DFT results

Crystal  Space group  Functional  Result
Sr2SiO4  I4/mmm  rigid-ion Morse (force field)  elastic stiffness constant C44 51.53 GPa; Poisson's ratio (Hill) 0.320; v_L (polycrystal) 6.346 km/s; transverse sound velocity v_t of the polycrystalline aggregate 3.267 km/s; elastic-constant Debye temperature T_D 469.5 K
Ge3Si5  R3m  HSE12s  calculated energy band gap 0.95 eV